a freestanding (111) membrane of 5 cation layers taken from the rhombohedral R3 polymorph of HfO$_{2}$ (orientation given for a 5.1 × 5.1 × 5.1 Å bulk cell, uncapped, face labels follow the film's initial, as-cut polarization) was studied in r2SCAN+rVV10 (remark: not checked against measurements; the film left that phase as it relaxed, and what it became depends on the search), where its mean bond length of O bound to 2 cations (at the polarization's positive face) equals 2.01 Å, its mean Bader charge of O bound to 2 cations (at the polarization's positive face) equals -1.29 e, its mean bond length of O bound to 3 cations (at the polarization's positive face) equals 2.15 Å, its mean Bader charge of O bound to 3 cations (at the polarization's positive face) equals -1.34 e, its mean bond length of O bound to 4 cations (at the polarization's positive face) equals 2.16 Å and its mean Bader charge of O bound to 4 cations (at the polarization's positive face) equals -1.34 e.